According to r2SCAN+rVV10, Ba2SrSb2 (P21/c) has a G-modulus of 8 GPa and a modulus of elasticity of 22 GPa.
At the r2SCAN+rVV10 level, ZrSnO3 (R-3) shows a phonon MFP at 50% of cumulative κL at 300 K from the Boltzmann transport equation with r2SCAN of 117.5 nm, an average LTC at 300 K excluding isotope scattering, from r2SCAN Boltzmann transport calculations of 11.15 W/m-K, a four-phonon contribution to the total scattering rate of heat-carrying phonons at 300 K (BTE, r2SCAN) of 5.3 % and a κL enhancement of the isotopically pure crystal over natural abundance at 300 K in r2SCAN with van der Waals interactions of 1.6 %.